Simulation summary

[r2SCAN+rVV10] orthorhombic Sr4(CN2)N2 (Pnma, orthorhombic), (001) surface: workfunction = 2.3 eV
[r2SCAN meta-GGA] orthorhombic SmCoGe2 (Cmcm, orthorhombic), (061) surface: workfunction = 4.1 eV
[r2SCAN meta-GGA] dhcp La (P63/mmc), (10-11) surface: workfunction = 3.0 eV [expt.: La (P63/mmc): work function 3.3 eV (value at 0 K)]
[r2SCAN meta-GGA] Co2Al2Ge (P-3m1), (0001) surface, no spin: workfunction = 4.5 eV
[r2SCAN meta-GGA] orthorhombic Zr4Ge5As (Cmcm, orthorhombic), (010) surface: workfunction = 5.0 eV
[r2SCAN meta-GGA] orthorhombic Pt5Ga3 (Pmma, orthorhombic), (011) surface: workfunction = 4.9 eV
[r2SCAN meta-GGA] tetragonal V5B6 (I41/amd, tetragonal), (110) surface: workfunction = 4.6 eV
[r2SCAN meta-GGA] Cu3Au-type PaIr3, (110) surface: workfunction = 4.0 eV